Task: estimate the HSE06, as a correction to r2SCAN result for the (103) surface of K3DySc2O6 [I-42d] (remark: 4f levels left out).
Answer: electron affinity χ calculated with HSE06 0.14 eV and HSE06 ionization potential of the most stable surface 5.04 eV

Task: estimate the DFT-HSE06 result for Ca₇BeMn₈Te₈O₄₈ [P3].
Answer: E_f -1.77 eV/atom

Q: What does DFT-r2SCAN give for ScTa₂S₄ [P2₁/m]?
A: The E_f is -1.47 eV/atom.

Task: estimate the DFT-r2SCAN result for CrZr₃₁O₁₅N₃₃ [P1].
Answer: calculated density 5.73 g/cc, decomposition energy (negative if stable) 31 meV per atom and cohesive energy 7.06 eV/atom

Q: What does DFT-HSE06 give for RbSrCl3 [Pnma]?
A: The calculated band gap E_g is 6.69 eV.

Task: estimate the r2SCAN+rVV10 result for NbMoSe [P4/nmm].
Answer: magnetic moment 0.00 μ_B/atom

Q: What does DFT-r2SCAN give for LiMgZrAl [F-43m]?
A: The bulk elastic modulus is 60 GPa.

Task: estimate the HSE06+D3 result for GeSi9 [I-4].
Answer: magnetic moment 0.00 μ_B/atom

Q: What does DFT-HSE06 give for Zn₂Be₃Ge₂Si₃N₁₀ [Pmc2₁]?
A: The magnetic moment is 0.00 μ_B/atom.

Q: What does r2SCAN+rVV10 give for Sr₂MgCdAs₂Te [R3m]?
A: The cell volume per atom is 28.3 A^3/atom.

Task: estimate the r2SCAN+rVV10 result for VO2 [P21/c].
Answer: shear elastic modulus 67 GPa and elastic modulus 176 GPa

Task: estimate the DFT-r2SCAN result for La₂ThAlC [P4/mmm].
Answer: calculated density 6.64 g/cc, decomposition energy (negative if stable) 83 meV per atom, cohesive energy 5.28 eV/atom and total DOS at the Fermi energy 0.48 per eV per atom

Q: What does DFT-r2SCAN give for Pt₂CuZn [P4/mmm]?
A: The magnetic moment is 0.00 μ_B/atom.

Task: estimate the DFT-HSE06 result for Cr₂Si₉C₉P₄ [P3m1].
Answer: cell volume per atom 11.3 A^3/atom

Task: estimate the DFT-r2SCAN result for pyrochlore Y₂Pt₂O₇(331) surface (remark: may be polar).
Answer: surface formation energy 1.89 J m-2

Task: estimate the DFT-r2SCAN result for Li₂WO₄·H₂O [Cc].
Answer: self-trapped electron level depth 2.79 eV, self-trapping energy E_ST for electrons 1.25 eV and depth of the small electron polaron state localised on tungsten 2.79 eV